Calculated properties

An O atom (bonded to 1 Ga and 3 Zn; 2.83 Å from the defect) at an O vacancy holding one H (charge +1; as H on metal; the missing O was bonded to 2 Ga and 2 Zn; nearest metals Ga at 1.8 Å, Ga at 2.1 Å, Zn at 2.4 Å, Zn at 2.4 Å and Zn at 3.5 Å) in amorphous GaZnO_x (Ga/Zn = 1/1) was studied in r2SCAN (remark: such values missed their lab check; a learned potential made the glass), where its C_Q(¹⁷O) equals -2.73 MHz and its quadrupolar asymmetry equals 0.21.
An O atom (bonded to 4 In at 2.15 to 2.39 Å) in amorphous indium gallium zinc oxide with an atomic ratio of In:Ga:Zn = 5:1:3 (quenched sample no. 5, free of defects) was studied in LAK on r2SCAN geometries (remark: such values missed their lab check; a learned potential made the glass), where its C_Q(¹⁷O) equals 2.57 MHz.
Within LAK on r2SCAN geometries, an O atom (bonded to 2 In and 2 Zn; 2.61 Å from the defect) at an O vacancy holding two H (charge 0; as two H on metals; the missing O was bonded to 3 In and 1 Zn; nearest metals Zn at 1.9 Å, In at 2.1 Å, In at 2.2 Å, In at 2.8 Å and In at 3.0 Å) in amorphous InZnO_x (In/Zn = 1/1) (remark: such values missed their lab check; a learned potential made the glass) is found to have a C_Q(¹⁷O) of 2.11 MHz.
An O atom (bonded to 1 In and 3 Zn; 3.58 Å from the defect) at an O vacancy holding two H (charge 0; as two H on metals; the missing O was bonded to 3 In and 1 Zn; nearest metals In at 1.7 Å, Zn at 2.3 Å, In at 2.4 Å, In at 2.7 Å and In at 3.6 Å) in amorphous In-Zn oxide (In:Zn = 1:3) was studied in LAK on r2SCAN geometries (remark: such values missed their lab check; a learned potential made the glass), where its C_Q(¹⁷O) equals 3.84 MHz.
Within r2SCAN with semicore states, an O atom (bonded to 1 In and 2 Ga at 1.82 to 2.04 Å) in amorphous InGaO_x (In/Ga = 1/5) (quenched sample no. 3, free of defects) (remark: such values missed their lab check; a learned potential made the glass) is found to have a C_Q(¹⁷O) of 4.66 MHz.
An O atom (bonded to 4 Ga; to 3 Ga without the defect; 2.65 Å from the defect) at an O vacancy holding two H (charge 0; as two H on metals; the missing O was bonded to 3 Ga; nearest metals Ga at 1.8 Å, Ga at 2.1 Å, Ga at 2.2 Å, Zn at 3.4 Å and Ga at 3.5 Å) in amorphous GaZnO_x (Ga/Zn = 2/1) was studied in LAK on r2SCAN geometries (remark: such values missed their lab check; a learned potential made the glass), where its C_Q(¹⁷O) equals 3.96 MHz.
Within LAK on r2SCAN geometries, an O atom (bonded to 2 Ga and 1 Zn; 3.22 Å from the defect) at interstitial H (charge +1; as a hydroxyl; nearest metals Ga at 2.6 Å, In at 2.7 Å, In at 2.7 Å, Zn at 3.2 Å and Ga at 3.2 Å) in amorphous indium gallium zinc oxide with an atomic ratio of In:Ga:Zn = 2:3:1 (remark: such values missed their lab check; a learned potential made the glass; includes a lasting rearrangement of the glass) is found to have a C_Q(¹⁷O) of 4.83 MHz.
An O atom (bonded to 2 In and 1 Ga; 2.54 Å from the defect) at an O vacancy with one H 2.4 Å away (charge -1; as H on metal; the missing O was bonded to 3 Ga; the metals nearest to the vacant site are Ga at 1.4 Å, Zn at 2.0 Å, Ga at 2.3 Å, Zn at 3.0 Å and Ga at 3.2 Å) in amorphous indium gallium zinc oxide with an atomic ratio of In:Ga:Zn = 1:2:1 was studied in r2SCAN (remark: such values missed their lab check; a learned potential made the glass; metals trap two of the electrons, and in HSE06 such forms are almost never as stable as charge +1), where its C_Q(¹⁷O) equals 5.37 MHz and its quadrupolar asymmetry equals 0.56.